DFT results

1. AgRu (R-3m, rhombohedral): AM05 calculated bandgap energy 0.00 eV
2. NbCrW4CN5 (Pm, monoclinic): HSEsol calculated bandgap energy 0.00 eV
3. ordered In0.5Ga0.5S0.5Se0.5 (R3m, rhombohedral), +0.8% equibiaxial strain in (0001): r2SCAN0 calculated bandgap energy 2.28 eV
4. MnAu4In3 (I4/mmm): WC calculated bandgap energy 0.00 eV
5. Cu2TiSe2Te (Imm2, orthorhombic), under biaxial strain of +3% in the (001) plane, other dimensions fixed: DFT (r2SCAN) calculated bandgap energy 0.47 eV
6. Ag7Zr6F31 (R-3, rhombohedral), +1% [11-20] uniaxial strain, lateral dimensions fixed: evGW0@r2SCAN calculated bandgap energy 6.32 eV
7. Sr2LuIn3O8 (R-3m): DD-r2SCANH calculated bandgap energy 4.66 eV
8. ScPdCu3Ni (R3m, rhombohedral), +0.5% equibiaxial strain in (0001): DFT (r2SCAN) calculated bandgap energy 0.00 eV
9. S (P3221, trigonal), +4.5% equibiaxial strain in (11-20): DFT (LDA) calculated bandgap energy 1.58 eV; vs expt.: unstrained S (native sulfur, Fddd): band gap = 2.6 eV (approximate)
10. 1T-TaS2: OFR2 calculated bandgap energy 0.00 eV
11. Cs2Ca2H2Cl3F (Cmme, orthorhombic): hybrid DFT (HSE06) calculated bandgap energy 4.82 eV
12. Ti6Nb3FeRu2 (Cmmm), -3% uniaxial strain along [100]: HISS calculated bandgap energy 0.00 eV
13. Mg3Zr2TaZn3Sn3 (P-1, triclinic), P-1 atomic arrangement with 44% mixed pairs: hybrid DFT (HSE06) calculated bandgap energy 0.00 eV
14. C3H20N4S10 (Fmm2), at 1.5 GPa: PBE0 calculated bandgap energy 3.19 eV
15. rutile MoO2 (P42/mnm), +1.5% biaxial strain in the (110) plane, other dimensions held: hybrid DFT (HSE06) calculated bandgap energy 0.00 eV
16. Co5Al6 (Immm, orthorhombic), +1.6% [100] uniaxial strain, lateral dimensions fixed: HSE12s calculated bandgap energy 0.00 eV